Simulation summary

Lu/Ta co-substituted Pca2₁ Hf0.5Zr0.5O2 (Lu on 3.12% of cation sites, Ta on 3.12% of cation sites), zero stress, one Hf15Zr15LuTaO64 special quasirandom structure (SQS); r2SCAN+rVV10; average clamped static dielectric constant: 23.0; κ along the long axis a (static, fixed strain): 20.2; strain-clamped static dielectric constant εbb: 25.0; static dielectric tensor component ε33 at fixed strain, with 3 along the polar axis c: 23.8
clean (10-10)-oriented GaN surface, C atom (in C5H7O2; bonded to H and 2 C) of reacted acetylacetone (enol) (split into C5H7O2 (on Ga) and H (on N)), surface coverage 1.01 nm⁻²; r2SCAN+rVV10 (remark: other products may be lower); bond distance R(C–H): 1.08 Å; shortest C-C bond distance: 1.39 Å; maximum C–C bond length: 1.41 Å; height h above the top non-H atom of the adsorbate-free slab: 2.8 Å
silicon, Cr(Si) defect, q = 0, S = 1, ~Td; r2SCAN on HSE06 geometries (remark: may be spin-contaminated); N↑ − N↓ summed over all Cr atoms: 3.06 electrons; N↑ − N↓ summed over all Si atoms: -1.06 electrons
orthorhombic nickel monosilicide [Pnma], freestanding (010) thin film (t = 0.67 nm), 4-atomic-layer slab, ordered N adsorption on the top side at a coverage of 3.5 × 10¹⁴ atoms/cm²; PBEsol on rescaled r2SCAN geometries (remark: not checked against measurements); E_ads per N atom (vs. ½ N2, negative = exothermic, ZPE excluded): -1.20 eV
Ga(NMe2)3 adsorbed on hydroxylated β-Ga2O3(010), with 5.8 terminal OH and 5.8 bridging OH per nm², molecular adsorption, coverage 0.73 nm⁻²; HSE06-D3//r2SCAN+rVV10 (remark: not checked against measurements; counts from the monomer, though the vapour can be largely dimers; at best metastable, as a reacted form is lower in r2SCAN+rVV10); E_slab+ads − E_slab − E_ads,free: -1.87 eV
the gas-phase dissociation SnMe3(acac) → SnMe2(acac) + CH3, acac: acetylacetonato; ωB97M-V//ωB97X-D3(BJ) (remark: not checked against measurements); bond cleavage energy at 0 K: 2.85 eV
SiO2-on-Si3N4 structure (model no. 2), N atom (bonded to 3 Si at 1.73 to 1.78 Å; 6.6 Å into the amorphous Si3N4 from the interface) in a stack; HSE06 (remark: one small model of the interface); IAO partial charge on N in the ground state: -1.14 e
amorphous In-Ga-Zn-O (In:Ga:Zn = 1:1:2), In atom (neighbours O at 2.12, 2.12, 2.34 and 2.35 Å; H at 2.42 Å; nearest metal Zn at 2.84 Å; 1.94 Å from the defect) with the most spin in its sphere at an O vacancy holding one H (charge 0; as H on metal; the missing O was bonded to 1 In and 3 Zn; nearest metals Zn at 1.7 Å, In at 1.9 Å, Zn at 2.1 Å, Zn at 2.6 Å and Zn at 3.5 Å); LAK on r2SCAN geometries (remark: a learned potential made the glass; it may ionize in a larger cell; this form is never the stable one in HSE06); s-like net spin within the atom's PAW radius: 0.197 electrons; p-projected spin density integrated over the atomic PAW sphere: 0.081 electrons; d contribution to the atomic spin moment inside the PAW sphere: -0.004 electrons
CF adsorbed on silanol-terminated α-cristobalite SiO2(101), 4.9 single (non-geminal) silanols per nm², molecular adsorption, coverage 0.61 nm⁻²; HSE06-D3//r2SCAN+rVV10 (remark: the same calculation in r2SCAN+rVV10 missed its lab check; at best metastable, as a reacted form is lower in r2SCAN+rVV10); E_slab+ads − E_slab − E_ads,free: -0.33 eV
unsupported (001) nanosheet comprising 6 cationic layers of orthorhombic Pca21-ZrO2, polar along c, each face carrying 3 H2O per 27 Å² cell, with 1 H⁺ fewer on the positive face and 1 more on the negative face; r2SCAN+rVV10 (remark: not checked against measurements); d_1,2 (cation layers numbered from the P+ surface): 2.536 Å; d_2,3 (cation layers numbered from the P+ surface): 2.529 Å; d_3,4 (cation layers numbered from the P+ surface): 2.538 Å; d_4,5 (cation layers numbered from the P+ surface): 2.545 Å; d_5,6 (cation layers numbered from the P+ surface): 2.521 Å
clean Co(0001) surface, C atom (in CH3O2S; bonded to 3 H and S) of reacted MeSO3H (split into CH3O2S (on Co) and OH (on Co)), surface coverage 1.19 nm⁻²; RPBE ΔSCF on r2SCAN+rVV10 geometries (remark: not checked against measurements; other products may be lower); core-level C 1s binding-energy shift (relative to C bonded to 3 H and S in gaseous MeSO3H, after adding the adsorbate-free surface's work function): -2.06 eV
one Ga atom replacing one Si atom 4.4 Å under the Si-terminated (112) face of WSi2 in its tetragonal form; r2SCAN+rVV10 on rescaled rev-vdW-DF2 geometries (remark: the same calculation in rev-vdW-DF2 missed its lab check on pure metals); substitution energy E_sub with GaH3 gas minus 3/2 H2 as the Ga reservoir and solid Si as the Si reservoir: -0.96 eV